{"compound": "amorphous In-Zn-O with In:Zn = 1:3", "system": "Zn atom (bonded to 4 O; 3.10 Å from the defect) at interstitial H (charge -1; as H on metal; nearest metals Zn at 1.5 Å, Zn at 1.8 Å, Zn at 2.1 Å, Zn at 2.7 Å and Zn at 3.1 Å)", "method": "HSE06 on r²SCAN geometries", "remark": "such values missed their lab check; a learned potential made the glass; usually not the lowest form at this charge", "quadrupole coupling C_Q of ⁶⁷Zn [MHz]": 14.3}
{"compound": "amorphous indium gallium zinc oxide with an atomic ratio of In:Ga:Zn = 1:3:6", "system": "Zn atom (bonded to 3 O; to 4 O without the defect; 1.97 Å from the defect) at an O vacancy holding one H (charge -1; as H on metal; the missing O was bonded to 1 Ga and 3 Zn; nearest metals Zn at 1.5 Å, Ga at 1.7 Å, Zn at 2.0 Å, Zn at 2.3 Å and Ga at 3.5 Å)", "method": "LAK on r²SCAN geometries", "remark": "such values missed their lab check; a learned potential made the glass; metals trap two of the electrons, and in HSE06 such forms are almost never as stable as charge +1", "quadrupole coupling C_Q of ⁶⁷Zn [MHz]": 18.3}
{"compound": "amorphous In-Zn-O with In:Zn = 1:5", "system": "Zn atom (bonded to 4 O; 3.45 Å from the defect) at an O vacancy (charge +2; the missing O was bonded to 4 Zn; nearest metals Zn at 2.2 Å, Zn at 2.2 Å, Zn at 2.3 Å, Zn at 2.6 Å and In at 2.9 Å)", "method": "r²SCAN", "remark": "such values missed their lab check; a learned potential made the glass", "quadrupole coupling C_Q of ⁶⁷Zn [MHz]": 11.8, "field-gradient asymmetry η": 0.74}
{"compound": "low-density amorphous InGaZnO4 (5.24 g/cm³)", "system": "Zn atom (bonded to 4 O; 3.35 Å from the defect) at an O vacancy (charge +2; the missing O was bonded to 1 In, 1 Ga and 1 Zn; nearest metals Ga at 2.4 Å, In at 2.5 Å, Zn at 2.6 Å, Ga at 2.8 Å and Zn at 3.3 Å)", "method": "LAK on r²SCAN geometries", "remark": "such values missed their lab check; a learned potential made the glass; the sign means little, as η is near 1", "quadrupole coupling C_Q of ⁶⁷Zn [MHz]": 30.6}
{"compound": "amorphous Ga-Zn oxide (Ga:Zn = 1:2)", "system": "Zn atom (with a share of the trapped electrons; neighbours O at 1.90, 2.10 and 2.15 Å; nearest metal Zn at 2.37 Å; 1.97 Å from the defect) at an O vacancy holding one H (charge -1; as H on metal; the missing O was bonded to 4 Zn; nearest metals Zn at 1.8 Å, Zn at 1.8 Å, Zn at 2.0 Å, Zn at 2.2 Å and Ga at 3.1 Å)", "method": "HSE06 on r²SCAN geometries", "remark": "such values missed their lab check; a learned potential made the glass; it may ionize in a larger cell; metals trap two of the electrons, and in HSE06 such forms are almost never as stable as charge +1", "quadrupole coupling C_Q of ⁶⁷Zn [MHz]": -32.8, "field-gradient asymmetry η": 0.32}
{"compound": "amorphous Ga-Zn oxide (Ga:Zn = 1:5)", "system": "Zn atom (bonded to 5 O; 2.64 Å from the defect) at interstitial H (charge +1; as a hydroxyl; nearest metals Zn at 2.4 Å, Zn at 2.5 Å, Zn at 2.5 Å, Zn at 2.6 Å and Zn at 2.8 Å)", "method": "r²SCAN", "remark": "such values missed their lab check; a learned potential made the glass; includes a lasting rearrangement of the glass", "quadrupole coupling C_Q of ⁶⁷Zn [MHz]": 10.4, "field-gradient asymmetry η": 0.28}
{"compound": "amorphous In-Zn-O with In:Zn = 2:1", "system": "Zn atom (bonded to 4 O; 2.47 Å from the defect) at interstitial H (charge -1; as a hydroxyl; nearest metals Zn at 2.5 Å, In at 2.6 Å, In at 2.6 Å, Zn at 2.7 Å and In at 2.9 Å)", "method": "HSE06 on r²SCAN geometries", "remark": "such values missed their lab check; a learned potential made the glass; it may ionize in a larger cell; metals trap two of the electrons, and in HSE06 such forms are almost never as stable as charge +1; includes a lasting rearrangement of the glass", "quadrupole coupling C_Q of ⁶⁷Zn [MHz]": 19.4}
{"compound": "amorphous In-Zn-O with In:Zn = 1:2", "system": "Zn atom (bonded to 4 O at 1.89 to 2.03 Å) (the lower in coupling of 2 such), sample 7, generated by quenching, no defect introduced", "method": "r²SCAN with semicore states", "remark": "such values missed their lab check; a learned potential made the glass", "quadrupole coupling C_Q of ⁶⁷Zn [MHz]": -16.9}
{"compound": "amorphous indium gallium zinc oxide with an atomic ratio of In:Ga:Zn = 1:1:4", "system": "Zn atom (bonded to 4 O; 3.86 Å from the defect) at an O vacancy with one H 4.2 Å away (charge -1; as H on metal; the missing O was bonded to 1 In and 3 Zn; the metals nearest to the vacant site are Ga at 1.5 Å, In at 1.8 Å, Zn at 2.5 Å, Zn at 2.6 Å and Zn at 3.3 Å)", "method": "LAK on r²SCAN geometries", "remark": "such values missed their lab check; a learned potential made the glass; metals trap two of the electrons, and in HSE06 such forms are almost never as stable as charge +1; the sign means little, as η is near 1", "quadrupole coupling C_Q of ⁶⁷Zn [MHz]": 21.9}
{"compound": "amorphous Ga-Zn-O with Ga:Zn = 1:1", "system": "Zn atom (bonded to 4 O; 3.96 Å from the defect) (the higher in coupling of 2 such) at an O vacancy holding one H (charge +1; as H on metal; the missing O was bonded to 3 Ga; nearest metals Ga at 1.9 Å, Ga at 2.4 Å, Ga at 2.8 Å, Zn at 2.9 Å and Zn at 3.4 Å)", "method": "HSE06 on r²SCAN geometries", "remark": "such values missed their lab check; a learned potential made the glass; the sign means little, as η is near 1", "quadrupole coupling C_Q of ⁶⁷Zn [MHz]": -13.4}
{"compound": "amorphous In-Ga-Zn oxide (In:Ga:Zn = 2:1:3)", "system": "Zn atom (bonded to 4 O and 1 H; to 4 O without the defect; 1.81 Å from the defect) at two interstitial H from a split H2 (charge 0; as one H on metal and a hydroxyl; the metals nearest to either H are Zn at 1.7 Å, Zn at 1.8 Å, Zn at 2.2 Å, In at 2.6 Å and In at 2.8 Å)", "method": "LAK on r²SCAN geometries", "remark": "such values missed their lab check; a learned potential made the glass", "quadrupole coupling C_Q of ⁶⁷Zn [MHz]": 4.7}
{"compound": "amorphous In-Ga-Zn oxide (In:Ga:Zn = 5:1:6)", "system": "Zn atom (bonded to 5 O; 2.47 Å from the defect) at interstitial H (charge +1; as a hydroxyl; nearest metals Zn at 2.5 Å, Zn at 2.5 Å, Zn at 2.5 Å, Zn at 2.6 Å and Zn at 2.8 Å)", "method": "r²SCAN", "remark": "such values missed their lab check; a learned potential made the glass; includes a lasting rearrangement of the glass", "quadrupole coupling C_Q of ⁶⁷Zn [MHz]": 16.9, "field-gradient asymmetry η": 0.25}
{"compound": "amorphous In-Ga-Zn oxide (In:Ga:Zn = 1:4:1)", "system": "Zn atom (bonded to 4 O at 1.90 to 2.16 Å), defect-free, quenched sample 8", "method": "r²SCAN with semicore states", "remark": "such values missed their lab check; a learned potential made the glass", "quadrupole coupling C_Q of ⁶⁷Zn [MHz]": -27.5}
{"compound": "amorphous indium gallium zinc oxide with an atomic ratio of In:Ga:Zn = 1:3:2", "system": "Zn atom (bonded to 4 O; 2.82 Å from the defect) at interstitial H (charge -1; as a hydroxyl; nearest metals Ga at 2.3 Å, Zn at 2.4 Å, Zn at 2.7 Å, In at 2.8 Å and Ga at 2.8 Å)", "method": "HSE06 on r²SCAN geometries", "remark": "such values missed their lab check; a learned potential made the glass; metals trap two of the electrons, and in HSE06 such forms are almost never as stable as charge +1; includes a lasting rearrangement of the glass", "quadrupole coupling C_Q of ⁶⁷Zn [MHz]": -21.4}
{"compound": "amorphous indium gallium zinc oxide with an atomic ratio of In:Ga:Zn = 3:2:1", "system": "Zn atom (bonded to 5 O; 3.73 Å from the defect) at an O vacancy (charge 0; the missing O was bonded to 2 In, 1 Ga and 1 Zn; nearest metals Ga at 1.5 Å, In at 2.1 Å, In at 2.6 Å, Zn at 2.9 Å and Zn at 3.0 Å)", "method": "HSE06 on r²SCAN geometries", "remark": "such values missed their lab check; a learned potential made the glass", "quadrupole coupling C_Q of ⁶⁷Zn [MHz]": 10.9}
{"compound": "amorphous In-Ga-Zn oxide (In:Ga:Zn = 3:1:1)", "system": "Zn atom (bonded to 4 O; 2.27 Å from the defect) at an O vacancy holding one H (charge -1; as H on metal; the missing O was bonded to 2 In and 2 Zn; nearest metals Zn at 1.7 Å, In at 2.2 Å, Zn at 2.3 Å, In at 2.6 Å and Zn at 3.7 Å)", "method": "r²SCAN", "remark": "such values missed their lab check; a learned potential made the glass; it may ionize in a larger cell; metals trap two of the electrons, and in HSE06 such forms are almost never as stable as charge +1", "quadrupole coupling C_Q of ⁶⁷Zn [MHz]": -25.9, "field-gradient asymmetry η": 0.77}
{"compound": "amorphous indium gallium zinc oxide with an atomic ratio of In:Ga:Zn = 2:1:2", "system": "Zn atom (bonded to 4 O; 3.88 Å from the defect) at interstitial H (charge -1; as a hydroxyl; nearest metals In at 2.6 Å, Zn at 2.6 Å, Zn at 2.6 Å, In at 2.7 Å and In at 2.8 Å)", "method": "r²SCAN", "remark": "such values missed their lab check; a learned potential made the glass; it may ionize in a larger cell; metals trap two of the electrons, and in HSE06 such forms are almost never as stable as charge +1; the sign means little, as η is near 1", "quadrupole coupling C_Q of ⁶⁷Zn [MHz]": -18.9, "field-gradient asymmetry η": 0.93}
{"compound": "amorphous Ga-Zn-O with Ga:Zn = 2:1", "system": "Zn atom (bonded to 3 O; 3.65 Å from the defect) at an O vacancy (charge +2; the missing O was bonded to 2 Ga and 1 Zn; nearest metals Zn at 1.8 Å, Ga at 2.1 Å, Ga at 2.6 Å, Zn at 3.0 Å and Ga at 3.3 Å)", "method": "HSE06 on r²SCAN geometries", "remark": "such values missed their lab check; a learned potential made the glass", "quadrupole coupling C_Q of ⁶⁷Zn [MHz]": 48.9}